DFT results

compound & symmetry & system & method & remark & result \\
\hline
Cu & Fm-3m & V-N pair (V on Cu's site and interstitial N), 108-site supercell, 3.04 Å apart, sharing 3 host neighbours, N beside 6 Cu & r²SCAN & - & change in the relaxation volume on pairing -0.2 Å³; largest displacement of a host atom 0.18 Å; Bader charge of V 1.02 e; shortest V-Cu distance 2.54 Å; displacement of V off the lattice site 0.03 Å; Bader charge of N -1.21 e \\
a-GaZnO (Ga:Zn = 2:1) & - & H atom (neighbours Ga at 1.55 Å (which has 3 O); nearest O at 2.54 and 2.67 Å) at interstitial H (charge -1; as H on metal; nearest metals Ga at 1.5 Å, Zn at 2.4 Å, Ga at 2.5 Å, Ga at 2.9 Å and Ga at 3.3 Å) & HSE06 on r2SCAN geometries & such values missed their lab check, which had only other elements; a learned potential made the glass; usually not the lowest form at this charge & quadrupole coupling C_Q of ²H 0.079 MHz; field-gradient asymmetry η 0.03 \\
a Si dangling bond (backed by three Si) near the interface of HfO2 on Si(001) & - & 0.6 Å into the Si from interface 1, the upper (001) face of Si against HfO2, total charge 0, reaction: Si-H + H2O → Si-OH + H2 & RPBE + transition-state theory with a kT/h prefactor & one path at one site in one model; not checked against measurements & log10 of the zero-point-corrected forward rate per second (at 125 °C) -5.4; log10 of the zero-point-corrected forward rate per second (at 400 °C) 2.3; log10 of the zero-point-corrected reverse rate per second (at 125 °C) -6.1; log10 of the zero-point-corrected reverse rate per second (at 400 °C) 1.9 \\
MFM capacitor at V = 0 (film: Pca21 Hf0.5Zr0.5O2 (001), both electrodes: W (110)) & - & 8 cation planes thick, ordered alloy, bcc W strained to fit the film, abrupt single-domain model, polarization counted from cubic fluorite, with Ta in place of the metal of the electrode's first plane at its top interface, polarized toward the top interface, at the interface that the polarization points toward & r2SCAN+rVV10 & not checked against measurements & distance from the film's outermost cations to the electrode's first plane 2.64 Å; buckling of the electrode's first plane 0.43 Å; Bader charge of the nearer half of the electrode 1.72 e/nm²; mean Bader charge of the film's outermost O -1.33 e; greatest height of the film's O beyond its outermost cations 1.25 Å \\
(-111) face of β-ZrF4 & - & ligand transfer F* + Ga(CH3)3 → CH3* + GaF(CH3)2, which hands CH3 to a top Zr atom (originally bonded to 6 F), in-plane supercell area: 1.80 nm2 & rev-vdW-DF2//r2SCAN+rVV10 & r2SCAN+rVV10 missed its lab check on barriers; a higher saddle may lie on the way; a lower path may exist; a more strongly bound state lies off this path & overall barrier (largest rise from any state to a later one, desorption included) 1.57 eV \\
adsorbed B monomer on ML 1T-HfS2 & - & - & r2SCAN+rVV10 & - & distance to the nearest S atom (at the easiest hop's saddle) 1.81 Å; height above the clean surface's outermost atom (at the easiest hop's saddle) -0.29 Å; Bader charge (at the easiest hop's saddle) 0.53 e; magnitude of its Hirshfeld spin moment (at the easiest hop's saddle) 0.20 μB \\
θ-Al2O3 & - & silicon-magnesium pair (Si_Al–Mg_Al), C1 geometry, q = 0 & PBEsol at r2SCAN's lattice & - & mean distance from Si to 4 O neighbours (for the defect's Si) 1.651 Å \\
bare Si(111), with adatoms and rest atoms (2×2) & - & surface Si atom (bonded to 3 Si, and to In of the adsorbate; 1.1 Å below the adsorbate-free surface's top heavy atom) beside reacted InMe3 (split into CH3In (on Si) and 2 × CH3 (on Si)), coverage 0.65 per nm² & r2SCAN+rVV10 & the real surface's full reconstruction is left out; other products may be lower & shortest bond length Si-Si 2.36 Å; longest bond length Si-Si 2.38 Å; bond length Si-In (to the adsorbate) 2.66 Å \\
bilayer of a-Al2O3 on top of a-In3GaZn2O8 & - & O atom (bonded to 1 H at 0.99 Å, 1 Al at 1.99 Å, 1 Zn at 2.07 Å and 1 In at 2.39 Å; bonded to the added H; 0.7 Å into the amorphous In3GaZn2O8 from the interface) at an In vacancy with added 2 H (charge +1; 1.5 Å into the amorphous In3GaZn2O8 from the interface) in a stack & HSE & one small model of the interface; includes a wider rearrangement of the stack & intrinsic-atomic-orbital (IAO) charge of O (ground state) -0.87 e \\
TiSi2 (Strukturbericht C54), (131) twin boundary, Sn on Si site & - & 1 solute atom per 0.73 nm², axes chosen with a < b < c & r²SCAN & not checked against measurements & segregation energy from a substitutional site in bulk TiSi2 (negative if bound) (most stable site) -0.11 eV \\
diffusion of the pair of substitutional S and a vacancy on Si sites along the (011) twin boundary in MnP-type NiSi & - & - & r²SCAN & not checked against measurements & migration barrier (along [100]) 1.45 eV; migration barrier (along [01-1]) 1.51 eV; migration barrier in the easiest direction minus the bulk's -0.02 eV; migration barrier in the easiest direction minus the bulk's, plus the segregation energy -0.30 eV \\
amorphous mixed oxide of indium, gallium and zinc in the atomic proportions 2:1:1 & - & In atom (neighbours O at 2.06, 2.15, 2.20 and 2.25 Å; H at 1.77 Å; nearest metal Zn at 3.03 Å; 1.77 Å from the defect) at an O vacancy with one H 2.6 Å away (charge -1; as H on metal; the missing O was bonded to 2 In and 2 Zn; the metals nearest to the vacant site are Zn at 1.6 Å, In at 1.9 Å, In at 2.1 Å, Zn at 2.5 Å and Zn at 3.5 Å) & r2SCAN ΔSCF & not checked against measurements; a learned potential made the glass; metals trap two of the electrons, and in HSE06 such forms are almost never as stable as charge +1; without the cell's charged background, about 0.2 eV higher per unit of positive charge & core-level In 3d binding-energy shift (relative to its element's mean in the defect-free film) -0.07 eV \\
pristine TiN (100) facet & - & Cl atom (in Cl3Si; bonded to Si, and to Ti of the surface; one of 2 alike) of the adsorbed product of the step SiCl3* → SiCl2* + Cl* (earlier: Si2Cl6 dissociates at its bond to SiCl3; SiCl3 = trichlorosilyl), surface coverage 0.86 nm⁻² & RPBE ΔSCF on r2SCAN+rVV10 geometries & not checked against measurements; the program warned about the relaxation's electronic state; the product may have lower forms & core-level Cl 2p3/2 binding-energy shift (relative to Cl bonded to Si in gaseous Si2Cl6, after adding the adsorbate-free surface's work function) -4.01 eV \\
aqueous cleavage of the Ge-Si bond of Ge(OH)2-Si on an edge of a ten-atom cage cut from silicon and capped with H, as on a (100) face, with Si elsewhere (a cluster model of SiGe) by water & - & pure water, 3 explicit water molecules added, direct reaction, no adduct formed & r2SCAN-D4/SMD//B3LYP-D4 & this method missed its lab check; no saddle was found, so a constrained structure stands in for it & Gibbs energy of the first transition state relative to the separated reactants (Ge-O forms, Ge-Si breaks and H transfer, 25 °C) 121.6 kJ/mol \\
the reaction AlCl2F* → AlClF* + Cl* on Al-terminated D023-ZrAl3(110) & - & - & rev-vdW-DF2 & this method missed its lab check & activation barrier from the adsorbed reactant 0.21 eV; energy of the transition state relative to the gas-phase reactant -2.10 eV \\
rutile SnO2 & P42/mnm & S on O's site, neutral, 1e20 defects/cm³, 300 K, relaxation-time approximation & PBEsol (partly with r2SCAN force constants) + T-matrix and Boltzmann transport & the same calculation in r2SCAN missed its lab check & phonon frequency (below which 50% of the heat is carried) 2.6 THz; phonon mean free path (below which 50% of the heat is carried) 62 nm \\
bare Co(0001) surface & - & reaction SiCl4 → SiCl3* + Cl* (dissociative adsorption), 0.84 nm² simulation cell & RPBE//r2SCAN+rVV10 & r2SCAN+rVV10 missed its lab check on barriers & activation barrier (from the adsorbed state) 0.99 eV; transition-state energy (relative to the separated reactants) 1.42 eV; overall barrier (largest rise from any state to a later one) 1.42 eV \\
bare (0001) surface of β-Si3N4 in a reconstructed form & - & one impact of a neutral 35 eV Ar atom, along the surface normal, targeted 0.1 Å off the highest Si atom, path 0.10 Å from Si (0.6 Å below the top) and 1.66 Å from N (at the top), 0 K slab, depth zero at the host's highest atom, positive downward & r2SCAN molecular dynamics & one trajectory, not a mean & distance from the projectile to its nearest atom (at 1 fs) 3.58 Å; distance from the projectile to its nearest atom (at 6 fs) 3.02 Å; distance from the projectile to its nearest atom (at 11 fs) 2.49 Å; distance from the projectile to its nearest atom (at 16.2 fs) 1.85 Å; distance from the projectile to its nearest atom (at 22.2 fs) 1.41 Å; distance from the projectile to its nearest atom (at 23.5 fs) 1.44 Å \\
interstitial oxygen near the interface between amorphous HfO2 and the underlying amorphous In2O3 & - & 1.1 Å into the amorphous In2O3 from interface 2, bonded to 2 In + 1 O at charge +2, bonded to 1 Hf + 3 In at charge -2, Fermi level at the VBM of amorphous In2O3, against O2 molecules & r²SCAN & one site in one model; includes a wider rearrangement of the stack; the defect moves or rebonds away from this site; not converged with the cell's size; not checked against measurements & formation energy (charge 0) 0.80 eV; formation energy (charge -1) 2.17 eV \\
amorphous In-Zn oxide (In:Zn = 2:1) & - & O atom (bonded to 2 In and 2 Zn; 3.73 Å from the defect) at interstitial H (charge +1; as a hydroxyl; nearest metals Zn at 2.4 Å, In at 2.6 Å, In at 2.8 Å, In at 2.8 Å and In at 3.4 Å) & r²SCAN & such values missed their lab check; a learned potential made the glass; includes a lasting rearrangement of the glass & quadrupole coupling C_Q of ¹⁷O 2.53 MHz; field-gradient asymmetry η 0.04 \\
short-circuited TaN(111)/Hf0.5Zr0.5O2(001)/TaN(111) capacitor with a polar Pca2_1 film and Ta-terminated electrodes & - & 8 cation planes thick, ordered alloy, rock-salt TaN strained to fit the film, abrupt single-domain model, polarization counted from cubic fluorite, with 1 O removed for each outermost cation at its top interface, polarized toward the top interface & r2SCAN+rVV10 & not checked against measurements; an electrode reconstructed; an electrode reconstructed in the reference capacitor; includes any change in the interface's reconstruction & energy change from the stoichiometric interface (relative to O2 at 0 K, uncorrected) 5.24 eV per O removed \\
aqueous conversion of [Au(C3H3O4)(H2O)3]²⁺ (square planar, singlet, ligand bound by 1 carboxyl O, protonated at carboxyl O) to [Au(C3H4O4)(OH)(H2O)2]²⁺ (square planar, singlet, ligand bound by 1 carboxyl O, protonated at carboxyl O ×2) & - & balanced by liquid water; ligand, in any protonation state: malonate & PBE0-D3(BJ)/SMD//B3LYP-D4 with no outer waters & not checked against measurements & standard Gibbs energy change at 25 °C 10.5 kJ/mol \\
reaction Mo(Cp)* → Mo* + (Cp)* on Si-terminated Mo5Si3(110) & - & - & rev-vdW-DF2 & this method missed its lab check; the saddle has no imaginary mode on a rigid slab; a much lower path may exist & activation barrier from the adsorbed reactant 3.09 eV \\
aqueous cleavage of the Si-N bond of SiCl(OH)2-NHSiH3 (a cluster model of nitride with leftover Cl) by HF with HCl & - & 3 additional explicit water molecules, 1 M preassociated etchant, associative pathway & ωB97M-V/SMD//B3LYP-D4 & this method missed its lab check; ωB97M-V's Si-N barriers are far below those from measured etch rates & gas-phase electronic part of the Gibbs energy barrier at 25 °C -61.8 kJ/mol; continuum solvation part of the Gibbs energy barrier at 25 °C 25.7 kJ/mol; zero-point part of the Gibbs energy barrier at 25 °C 18.7 kJ/mol; thermal enthalpy part of the Gibbs energy barrier at 25 °C -1.3 kJ/mol; entropic (-TΔS) part of the Gibbs energy barrier at 25 °C 58.2 kJ/mol \\